Simulation summary

[PBEsol] a-SiO2 with 4.1 surface OH sites per nm², band of the rock of CH3 bonded to Si (the highest in wavenumber of 3 such; 2 modes per cell) at the reacting site before the step O-H* + O-SiMe2(NMe2)* → (O)2SiMe2* + HNMe2 (earlier: SiMe2(NMe2)2 binds at O-H and loses NMe2 as HNMe2), 1.5 nm² supercell (remark: not checked against measurements; one small patch, and a learned potential made the glass; rough, from few k-points): sum of the two in-plane components of the infrared intensity per cell = 290 km/mol
[r2SCAN+rVV10] otherwise H-terminated Si(110), band of the umbrella of SiH3 bonded to Ge (2 modes per cell) at the reacting site after the step Si2H6(g) → SiH3* + SiH3* (at two bonded surface atoms (bare Ge and bare Ge)), 1.3 nm² supercell (remark: not checked against measurements; this method's intensities are noisy on Si and Ge, and weak ones by twofold or more; the product may have lower forms): infrared intensity per cell for polarization perpendicular to the surface = 180 km/mol